| Formula | Space group | System | Functional | Remark | Isotropic ²⁷Al hyperfine coupling a [MHz] | Axial ²⁷Al hyperfine coupling b (A∥ = a + 2b) [MHz] |
|---|---|---|---|---|---|---|
| wurtzite aluminum nitride | P6$_{3}$mc | complex of Ga replacing Al and Ge replacing Al, charge 0, spin 1/2, about Cs symmetry, nucleus: Al with 4 N at 1.89 to 1.91 Å, 2.93 Å from the atom with the most spin, mean of 2 alike | HSE06 hybrid DFT | this charge is never the stable one; the isotropic part lacks core polarization | -10.3 | 1.65 |
| corundum (aluminium oxide) | - | complex of Hf replacing Al and a vacant O site, charge -1, spin 1, about C1 symmetry, nucleus: Al with 5 O at 1.88 to 2.02 Å, 3.02 Å from the atom with the most spin | DD-PBE0 on HSE06 geometries | the ground state is unsure; the isotropic part lacks core polarization | 63.7 | 3.97 |